First-principles data

compound  space group  functional  remark  formation energy [eV/atom]
NiLa₂  I4/mcm, #140  MS0  -  -0.13
TaNb3RuN5  P3m1  HSE06  doubtful: it includes the strain energy of another functional's geometry  -0.76
Sn₂TlKBr₆  R3, #146  PBEsol  -  -1.10
LaSrAsS  R3m, #160  HSE06  -  -2.00
Pt₃PdFe₄  I4/mmm, #139  PET-OMat-S (machine-learned potential)  -  -0.20
SrAgBi  P63mc  mBEEF  doubtful: it relaxed to a cell whose proportions differ from the given one's by over 8%  -0.74
WTaC2  Pmm2  r²SCAN+SOC  -  -0.24
ZnK₂MgF₆  Fm3̄m, #225  PBEsol  -  -2.93